How well do first-principles methods describe Al2O3 (R-3c)?

Thermal expansion at 300 K
- calculated, a learned potential, quasi-harmonic to first order, on a structure that the potential relaxed and DFT didn't: 5.3 10⁻⁶/K
- expt.: 8 10⁻⁶/K (dense ceramic)
- expt.: 8.5 10⁻⁶/K (α, polycrystal, fibre)
- expt.: 9 10⁻⁶/K (Saphikon fibre)

Band gap
- calculated, r2SCAN+rVV10: 7.19 eV
- calculated, dielectric-dependent hybrid r2SCAN: 10.28 eV
- calculated, hybrid DFT (HSE06): 8.21 eV
- expt.: 8.8 eV (α, direct)
- expt.: 9.0 eV (sapphire, 300 K)